| Compound | Space group | lab value | Functional | Result |
|---|---|---|---|---|
| NbTi3Cu3O12 | R-3 | - | DFT-r2SCAN | logarithmic volume derivative of the magnetic moment 0.90; K 226 GPa |
| MgSrB2O5 | P21/c | density = 3.499 g/cm³ (calculated from X-ray cell, X-ray diffraction) | DFT-r2SCAN | shear modulus G 38.7 GPa; modulus of elasticity 101 GPa; Poisson's ratio 0.31; density ρ 3.50 g/cm^3; K 78.6 GPa; elastic anisotropy index Aᵁ 2.9 |
| KCaBiBr6 | P-31c | - | r²SCAN+rVV10 | closest Bi–Br contact distance 2.87 angstrom; closest Ca–Br contact distance 2.88 angstrom; closest K–Br contact distance 3.24 angstrom |
| Mn3Na2Cl8 | C2/m | - | r²SCAN+U | electron band mass 5.60 m0 |